triclinic Ni(NO3)2·4H2O in P-1, No. 2 by r2SCAN+U+rVV10 -> C24 13.3 GPa, C25 -0.1 GPa, C26 3.6 GPa, C34 3.3 GPa, C35 2.8 GPa, C36 3.4 GPa
trigonal RbTlS in P3m1, No. 156 by r2SCAN+rVV10 -> band center ε_3p − E_VBM of occupied S states -1.38 eV
cubic Ra2YBiO6 in Fm-3m, No. 225 by r²SCAN -> n(O 2p) per atom summed over filled states 5.1, band center ε_2p − E_VBM of occupied O states -1.34 eV
MnSb2O6 in P-31m by r2SCAN+U -> separation of the two highest valence bands in the VBM spin channel 0.00 eV